Simulation summary

r²SCAN run on KNaAu2H6 (P4/m, #83) finished: formation energy = -0.15 eV per atom
r2SCAN+rVV10 run on PdGeSe (Pca2_1, #29) finished: formation energy = -0.45 eV per atom
HSE run on KClF2 (R-3m, #166) finished: formation energy = -1.70 eV per atom
r2SCAN+rVV10 run on NaAl5Ge (I4/mmm, #139) finished: formation energy = -0.06 eV per atom
r2SCAN+rVV10 run on CaCd2Sb2 (P6_3/mmc, #194) finished: formation energy = -0.52 eV per atom
r²SCAN run on C14 ScMn2, NSP calculation finished: formation energy = 0.19 eV per atom
r²SCAN run on YAgAl2 (R-3m) finished: formation energy = -0.46 eV per atom
HSE run on SrGa4As4 (P-3m1, #164) finished: formation energy = -0.58 eV per atom
r²SCAN run on CaBiTe2 (P4/mmm, #123) finished: formation energy = -0.97 eV per atom
r²SCAN run on Cd2P3I (C2/c) finished: formation energy = -0.33 eV per atom
r²SCAN run on LiGaO2 (I-42d, #122) finished: formation energy = -2.20 eV per atom
GGA-PBE run on CaCd3In4 (P4/mmm, #123) finished: formation energy = -0.14 eV per atom
r2SCAN+rVV10 run on KTlTe3 (Imm2, #44) finished: formation energy = -0.53 eV per atom
r2SCAN+rVV10 run on CuVO3 (Fmmm, #69) finished: formation energy = -1.85 eV per atom
r2SCAN+rVV10 run on PdSeIBr (P-1, #2) finished: formation energy = -0.27 eV per atom
r2SCAN+rVV10 run on Tc6Sn2Sb3As9 (C2, #5) finished: formation energy = -0.26 eV per atom